Simulation summary

Compound  Symmetry  System  Theory  Result
cubic Ir7Ti  Fm-3m  under biaxial strain of -2% in the (001) plane  PBEsol  DOS within ~0.2 eV of EF 0.605 states/eV per atom; total energy per atom referenced to zero strain 24.33 meV per atom; average in-plane normal stress (+ tensile, − compressive) -14.26 GPa
orthorhombic PdNi2S4  Cmmm  6 GPa  HSE06  DOS within ~0.2 eV of EF 0.378 states/eV per atom
tetragonal AgNiCaSi2  I-4m2  -  PBEsol  DOS within ~0.2 eV of EF 0.525 states/eV per atom; Voigt–Reuss–Hill shear modulus 48.59 GPa; E_Hill 126.2 GPa; elastic stiffness c11 163.9 GPa; elastic stiffness c12 54.94 GPa; elastic stiffness c13 83.05 GPa
D019 SnNi3  -  under biaxial strain of +1.6% in the (10-10) plane  r2SCAN  DOS within ~0.2 eV of EF 0.609 states/eV per atom; total energy per atom referenced to zero strain 6.408 meV per atom; average in-plane normal stress (+ tensile, − compressive) 4.916 GPa
tetragonal ZnRh2Nb  P4/mmm  keeping the MoRh2Zn lattice  vdW-DF2  DOS within ~0.2 eV of EF 0.793 states/eV per atom; mean carrier speed at the Fermi energy 5.085 10⁵ m/s
tetragonal ScMgSi2  P4/mmm  -  MS-B86bl  DOS within ~0.2 eV of EF 0.467 states/eV per atom; mean carrier speed at the Fermi energy 6.500 10⁵ m/s
tetragonal CoAlB  P4/nmm  -  SCAN  DOS within ~0.2 eV of EF 0.344 states/eV per atom
rhombohedral Au6Nb2Ta  R-3m  -  LDA (VWN)  DOS within ~0.2 eV of EF 0.300 states/eV per atom
cubic InBa3O  Pm-3m  under biaxial strain of +2% in the (001) plane  r2SCAN  DOS within ~0.2 eV of EF 0.922 states/eV per atom; intraband plasma frequency ωp (isotropic average) 2.994 eV; bare in-plane plasma frequency ωp,ab 2.958 eV; unscreened plasma frequency along c 3.065 eV; bulk resistivity × MFP, directional mean 18.98 10⁻¹⁶ Ω m²; product of resistivity and electron mean free path in the ab plane 19.69 10⁻¹⁶ Ω m²
tetragonal SnAl4Pt  P4/mmm  -  HSE06  DOS within ~0.2 eV of EF 0.201 states/eV per atom; Voigt–Reuss–Hill shear modulus 39.59 GPa; E_Hill 104.0 GPa; elastic stiffness c11 172.9 GPa; elastic stiffness c12 47.28 GPa; elastic stiffness c13 64.31 GPa
hexagonal Pt2B  P63/mmc  shear strain of +3.38% between the [0001] and [11-20] directions  WC  DOS within ~0.2 eV of EF 0.580 states/eV per atom
orthorhombic RhMoV6  Cmmm  -  r²SCAN+SOC  DOS within ~0.2 eV of EF 0.840 states/eV per atom
tetragonal Sn3GaSr  I4mm  -  r2SCAN  DOS within ~0.2 eV of EF 0.363 states/eV per atom; intraband plasma frequency ωp (isotropic average) 6.260 eV; bare in-plane plasma frequency ωp,ab 7.549 eV; unscreened plasma frequency along c 1.893 eV; bulk resistivity × MFP, directional mean 14.83 10⁻¹⁶ Ω m²; product of resistivity and electron mean free path in the ab plane 10.45 10⁻¹⁶ Ω m²
orthorhombic CuIrHf  Cmcm  (010) plane strained biaxially by -2.25%, remaining dimensions unchanged  r2SCAN  DOS within ~0.2 eV of EF 0.509 states/eV per atom; total energy per atom referenced to zero strain 24.49 meV per atom; average in-plane normal stress (+ tensile, − compressive) -11.54 GPa
PdAuZn  Cm  -0.75% biaxial strain in the (001) plane  LDA  DOS within ~0.2 eV of EF 0.208 states/eV per atom; total energy per atom referenced to zero strain 1.244 meV per atom; average in-plane normal stress (+ tensile, − compressive) -1.842 GPa
tetragonal TiSc4Mg3  P4/mmm  -  r2SCAN  DOS within ~0.2 eV of EF 0.910 states/eV per atom
orthorhombic PtIr5  Cmmm  -  r²SCAN+SOC  DOS within ~0.2 eV of EF 0.963 states/eV per atom
SrCr2Sb2  P-3m1  -  HSE12s  DOS within ~0.2 eV of EF 0.246 states/eV per atom; spin polarization near the Fermi level 100 %; Voigt–Reuss–Hill shear modulus 20.23 GPa; E_Hill 52.73 GPa; elastic stiffness c11 73.66 GPa; elastic stiffness c12 34.87 GPa
trigonal NiTeSe  P3m1  -  PBEsol  DOS within ~0.2 eV of EF 0.481 states/eV per atom; mean carrier speed at the Fermi energy 5.437 10⁵ m/s; intraband plasma frequency ωp (isotropic average) 4.923 eV; bare in-plane plasma frequency ωp,ab 5.019 eV; unscreened plasma frequency along c 4.726 eV; bulk resistivity × MFP, directional mean 13.60 10⁻¹⁶ Ω m²
rhombohedral BAl3Sb4  R3m  -  r2SCAN  DOS within ~0.2 eV of EF 0.031 states/eV per atom
orthorhombic NbMoVC3  Imm2  -  OFR2  DOS within ~0.2 eV of EF 0.547 states/eV per atom
tetragonal AlRuMo2  P4mm  -  TM  DOS within ~0.2 eV of EF 0.813 states/eV per atom; mean carrier speed at the Fermi energy 2.922 10⁵ m/s
monoclinic HgNbI4  C2/m  -  rVV10  DOS within ~0.2 eV of EF 0.525 states/eV per atom; Voigt–Reuss–Hill shear modulus 7.01 GPa; E_Hill 17.64 GPa; VRH Poisson's ratio 0.258
Ga3AsBi2  I-4m2  on the lattice of Ga3AsSb2  optB88-vdW  DOS within ~0.2 eV of EF 0.071 states/eV per atom
Gd3AlC  Pm-3m  -2.4% biaxial strain in the (001) plane  LDA  DOS within ~0.2 eV of EF 0.538 states/eV per atom; spin polarization near the Fermi level -18.62 %; highest spin moment of any atom 6.937 μB
orthorhombic Ta2TiC2  Immm  keeping the HfTa2C2 lattice  r²SCAN+SOC  DOS within ~0.2 eV of EF 0.354 states/eV per atom
cubic MnCrNb2  Fm-3m  +2% strain along the [001] axis, no transverse cell relaxation  LDA  DOS within ~0.2 eV of EF 0.799 states/eV per atom; mean carrier speed at the Fermi energy 3.999 10⁵ m/s; total energy per atom referenced to zero strain 7.150 meV per atom; axial stress under uniaxial loading (tensile positive) 8.350 GPa
monoclinic VZrSe4  C2/m  -  optB86b-vdW  DOS within ~0.2 eV of EF 0.600 states/eV per atom; spin polarization near the Fermi level 77.89 %; highest spin moment of any atom 1.181 μB
hexagonal AlAgSc  P-6m2  -  r2SCAN  DOS within ~0.2 eV of EF 0.705 states/eV per atom; mean carrier speed at the Fermi energy 4.348 10⁵ m/s; intraband plasma frequency ωp (isotropic average) 4.962 eV; bare in-plane plasma frequency ωp,ab 4.111 eV; unscreened plasma frequency along c 6.330 eV; bulk resistivity × MFP, directional mean 10.73 10⁻¹⁶ Ω m²
trigonal Ti2TaSiC4  P3m1  uniaxially strained by -2.4% along [0001]  revTPSS  DOS within ~0.2 eV of EF 0.257 states/eV per atom
Mo2Ru4AgAl  R-3m  -3.6% uniaxial strain along [0001]  HSE06  DOS within ~0.2 eV of EF 0.133 states/eV per atom; total energy per atom referenced to zero strain 22.79 meV per atom; axial stress under uniaxial loading (tensile positive) -14.56 GPa
hexagonal AlNb4C2P  P-6m2  -  SCAN  DOS within ~0.2 eV of EF 0.364 states/eV per atom